{"formula": "Ba2AlGa3Te8", "sg": "P-42m", "xc": "r2SCAN+rVV10", "remark": "doubtful: it includes the strain energy of another functional's geometry", "alloy formation enthalpy from the P4/nbm parent compounds BaAl2Te4 and BaGa2Te4 [meV/atom]": -0.260}